First-principles data

formula, symmetry, case, method, remark, net spin moment [μ_B/atom], measured
xifengite (Fe₅Si₃), -, -, DFT-LDA, -, 0.86, "saturation moment per atom 0.606 μB (D8_8 (Mn5Si3 type), 0 K)"
Ba₃Cr₂O₆, I4/mmm, -, PBE+U, -, 0.55, -
TaTi₃O₈, C222, -, DFT (PBE), -, 0.04, -
RhCo, P6̄m2, -, rSCAN, -, 1.36, -
Sr2TiMnO6, P4/mmm, -0.8% biaxial strain in the (001) plane, DFT (PBEsol), not the ground state, 0.30, -
MnP-type FeAs, Pnma, -1.5% biaxial strain in the (100) plane, DFT (PBEsol), -, 0.00, -
Fe₃CoB₄, Pm, "+2% strain along the [001] axis, no transverse cell relaxation", r2SCAN meta-GGA, -, 0.70, -
CoCl2, -, sheet, PW91, -, 1.00, -
CuNi₃O₂F₆, P2₁/c, -, r2SCAN meta-GGA, -, 0.75, -
CdCl2-type nickel dichloride, R3̄m, -3% isotropic strain within the (0001) plane, B3LYP, -, 0.67, -
Mn2PBr, R3m, at 2 GPa, r2SCAN meta-GGA, not the ground state, 1.98, -
PdReSe4, P3m1, at 0.5 GPa, rev-vdW-DF2, -, 0.16, -